Computed values

We ran r2SCAN meta-GGA on a Cu_Ni center in K2PdNiH6 [#164] (1 in 6) and found that its density of states within about 0.4 eV of the Fermi level is 0.100 states/eV per atom.

We ran r²SCAN+D3(BJ)-ATM on K2VBr6 [#225] and found that its net magnetic moment is 0.11 μB/atom.

When a neutral Al vacancy (next to 4 Pt and 3 Ru) in Ru3Pt4NiAl4 [Cm] (36-atom cell, from the pure elements) is calculated with MACE-MPA-0 (machine-learned potential), the formation energy is 2.97 eV.

When NaLi3Cu2As2 [#6] is calculated with DFT (PBEsol), the shear modulus (Hill average) is 24.13 GPa, the Young's modulus (Hill average) is 60.45 GPa, the energy of mixing from Na2CuAs and Li2CuAs in the Cmcm structure is 26.88 meV/atom, the Poisson's ratio (Hill average) is 0.253, the longitudinal speed of sound in a polycrystal is 4.312 km/s and the transverse speed of sound in a polycrystal is 2.480 km/s.

We ran r²SCAN+rVV10 on the (110) facet of Ir8Co [#139] (11.4 Å film) (remark: doubtful: it includes the strain energy of another functional's geometry) and found that its surface energy is 3.52 J/m2.

When Cd substituting for In (12-fold site) in LaAuIn5 [P4/mmm] (1 in 20) is calculated with r2SCAN meta-GGA, the density of states within about 0.4 eV of the Fermi level is 0.406 states/eV per atom.

When the (11-20) facet of V2AlN [#194] (5.7 Å film) is calculated with r²SCAN+D3(BJ), the work function is 3.81 eV.

When the (100) facet of BeAg2SnS4 [#121] (7.9 Å film) is calculated with HSE06 hybrid DFT, the surface energy is 0.72 J/m2.

When a neutral Pt_Se center (site 3 of 4) in Pt5S5Se4Te [#156] (45-atom cell, from the pure elements) is calculated with r²SCAN+D3(BJ)-ATM, the formation energy is 1.01 eV.

When Hf4C3N [#123] is calculated with DFT (PBEsol), the volume is 12.0 Å³/atom.

When CrIr2Rh [#119] is calculated with r2SCAN meta-GGA, the theoretical band gap is 0.00 eV.

When the (100) facet of NbNiSi [#129] (7.1 Å film) is calculated with DFT (PBEsol), the work function is 4.41 eV.

When a Ga_Si center (site 7 of 12) in SnSi6 [#160] (8.33% Ga) is calculated with HSE06 hybrid DFT, the theoretical gap between filled and empty levels is 0.000 eV.

We ran HSE06 hybrid DFT on the (100) surface of CaFePN [P4/nmm] (7.3 Å film) and found that its theoretical band gap is 0.00 eV.

When a Mg_Zn center (site 2 of 3) in CdZn3S2Se2 [#6] (1 in 12) is calculated with HSE06 hybrid DFT, the theoretical widest gap near the Fermi level is 2.455 eV and the theoretical gap between filled and empty levels is 2.455 eV.

When the (100) facet of LaYBC2 [#107] (9.4 Å film) is calculated with r²SCAN+SOC, the density of states within about 0.2 eV of the Fermi level is 0.469 states/eV per atom.